a collision-limit estimate on PBE0-D3(BJ) predicts that the gas-phase reaction Ru(CO)4(PF3) → Ru(CO)3(PF3) + CO (remark: not checked against measurements) has a maximum possible log10 k∞ at 200 °C, k∞ in s⁻¹ of 1.2.